First-principles data

Q: What does SevenNet-l3i5 (machine-learned potential) give for Pd5PtSn8 (P2/m) (+2.4% shear strain between [001] and [010])?
A: The energy difference ΔE with respect to the unstrained lattice is 0.796 meV per atom and the shear stress is 0.488 GPa.

Task: estimate the DFT-LDA result for Ag3CoSr4 (R-3m) (remark: not the ground state).
Answer: formation energy per atom 0.1 eV atom⁻¹